Computed values

compound	space group	case	method	remark	result
potassium hexafluoropalladate(IV)	Fm-3m	-	DFT-PBEsol	doubtful	hole effective mass m_h* harmonically averaged over directions 4.880 m₀
H6LaO6Y	P-6	-	DFT-PBEsol	-	hole effective mass m_h* harmonically averaged over directions 0.994 m₀; maximum zone-centre vibrational frequency of the computational cell 3660 cm⁻¹
AlIn2Ga2P5	I-4m2	-	r2SCAN+rVV10	-	hole effective mass m_h* harmonically averaged over directions 0.249 m₀; polycrystalline shear modulus in the Voigt-Reuss-Hill approximation 44.45 GPa; Hill-averaged Young's modulus 112.9 GPa; elastic modulus C11 150.0 GPa; elastic modulus C12 32.51 GPa; elastic modulus C13 61.59 GPa
Al6BGa4InSb12	Cm	-	DFT-PBEsol	-	hole effective mass m_h* harmonically averaged over directions 0.116 m₀; ΔE_mix vs. Cm InGa2Al3Sb6 and Cm BGa2Al3Sb6 3.126 meV/atom
Ge2S5Sc2	P-3m1	-	rev-vdW-DF2	-	hole effective mass m_h* harmonically averaged over directions 0.553 m₀
LiNaNbO6Ta	R3	-	DFT-PBEsol	-	hole effective mass m_h* harmonically averaged over directions 2.788 m₀
Ga2Al2SbAs3	Pm	-	DFT-PBE	doubtful: the gap is so narrow that the bands may be inverted	hole effective mass m_h* harmonically averaged over directions 0.080 m₀
O6Sn2TiZr	P4mm	-	LDA+U	-	hole effective mass m_h* harmonically averaged over directions 0.463 m₀
sulvanite copper niobium selenide	P-43m	-	r2SCAN+D3(BJ)-ATM	-	hole effective mass m_h* harmonically averaged over directions 0.623 m₀; maximum zone-centre vibrational frequency of the computational cell 317.3 cm⁻¹
ZnCd3Se4	I-42m	sheet, 3 layers	DFT (LDA)	-	hole effective mass m_h* harmonically averaged over directions 0.389 m₀
AlGa3In2N6	Cm	-	DFT-PBE	-	hole effective mass m_h* harmonically averaged over directions 0.342 m₀; ΔE_mix vs. Cm InAl2N3 and Cm InGa2N3 4.120 meV/atom
GeLaO8SiTa	I-4m2	-	DFT-PBEsol	doubtful	hole effective mass m_h* harmonically averaged over directions 0.986 m₀
Pt2S2Se4Ti	-	isolated sheet	DFT-r2SCAN	-	hole effective mass m_h* harmonically averaged over directions 0.342 m₀
AlLaLu5O12Sc	Cm	-	DFT-PBEsol	doubtful	hole effective mass m_h* harmonically averaged over directions 2.557 m₀
AlNbN2Br2	Pm	-	RPBE	doubtful	hole effective mass m_h* harmonically averaged over directions 0.525 m₀
SnGeSe2	Pmc21	sheet, 2 layers	SCAN	-	hole effective mass m_h* harmonically averaged over directions 0.246 m₀
Ge3C5	P-43m	-	GFN1-xTB (tight binding)	-	hole effective mass m_h* harmonically averaged over directions 0.578 m₀; polycrystalline shear modulus in the Voigt-Reuss-Hill approximation 142.4 GPa; Hill-averaged Young's modulus 350.0 GPa; maximum zone-centre vibrational frequency of the computational cell 825.2 cm⁻¹; alloy formation energy referenced to the Fd-3m phases of carbon and germanium 1171 meV/atom; Poisson's ratio ν_H in the Hill approximation 0.229
Al3GaIn4N8	Pm	-	DFT-PBE	-	hole effective mass m_h* harmonically averaged over directions 0.392 m₀; ΔE_mix vs. Pm InGaN2 and Pm InAlN2 -2.773 meV/atom
B3NP2	Cmc21	-	DFT-PBE	-	hole effective mass m_h* harmonically averaged over directions 0.561 m₀; polycrystalline shear modulus in the Voigt-Reuss-Hill approximation 195.2 GPa; Hill-averaged Young's modulus 443.6 GPa; maximum zone-centre vibrational frequency of the computational cell 924.0 cm⁻¹; ΔE_mix vs. P63mc BN and P63mc BP 274.4 meV/atom; Poisson's ratio ν_H in the Hill approximation 0.136
NbO8Sc2Ta	P2	-	DFT-PBE	doubtful	hole effective mass m_h* harmonically averaged over directions 2.756 m₀
Ba2O6SnTi	Amm2	-	DFT-PBE	doubtful	hole effective mass m_h* harmonically averaged over directions 1.124 m₀
In4S2SeTe	Cm	isolated sheet, number of layers: 2	PBE+D3(BJ)	-	hole effective mass m_h* harmonically averaged over directions 2.382 m₀
SnPtS2Se2	Pm	-	DFT-PBE	doubtful: the gap is so narrow that the bands may be inverted	hole effective mass m_h* harmonically averaged over directions 0.273 m₀
arsenic triiodide	R-3	-	PBE+D3(BJ)	doubtful	hole effective mass m_h* harmonically averaged over directions 0.991 m₀; Poisson's ratio ν_H in the Hill approximation 0.231